Calculated properties

- Ra2OCl2 (Ibam): r2SCAN+rVV10 DOS effective mass md* of the conduction band 0.37 m_e, conduction band effective density of states Nc at 300 K 5.6e+18 per cm³, E_CB2 − E_CB1 1.06 eV, hole eff. mass 6.0 m_e, mdh* 16 m_e, effective valence band density of states (300 K) 1.7e+21 per cm³
- CsGaH3 (P-1): r²SCAN CBM effective mass 0.49 m_e
- CoGe2IrV2 (Pm): r²SCAN Pugh's ratio B/G 2.37, longitudinal sound velocity vL 5.77 km s⁻¹, shear wave velocity 3.00 km s⁻¹, mean sound velocity vm 3.36 km s⁻¹, Debye characteristic temperature 406 K, minimum lattice contribution to the thermal conductivity 1.1 W/mK
- Ag3CrF7 (Cm): HSE06 computed band-gap energy 0.8 eV
- CHf3Te (Cmcm): r²SCAN R(450 nm) 40 %, R(550 nm) 49 %, R(633 nm) 51 %, R(650 nm) 52 %
- B4Ca2CoRu3 (P-4m2): r²SCAN R(450 nm) 33 %, R(550 nm) 32 %, R(633 nm) 40 %, R(650 nm) 40 %
- La3Rh8Sn (R3m): r²SCAN 400–700 nm absorption cross section per volume of a sphere in water in the small-particle limit 14 μm²/μm³, 700–1350 nm absorption cross section per volume of a sphere in water in the small-particle limit 3.2 μm²/μm³
- Ga2O5Ti (P21): r²SCAN bulk modulus B0 199 GPa
- LaZn9In2 (R-3m): r²SCAN λ at the reflectance dip 420 nm, dip reflectance 72 %
- maucherite As8Ni11: r²SCAN average Bader charge of Ni 0.13 e, average Bader charge of As -0.19 e
- InPdZn2 (P63/mmc): r²SCAN cell volume per atom 17 A^3/atom
- K3NaTe6Th2 (C2/m): r2SCAN+rVV10 average Bader charge of K 0.80 e, average Bader charge of Na 0.86 e, average Bader charge of Th 2.06 e, average Bader charge of Te -1.23 e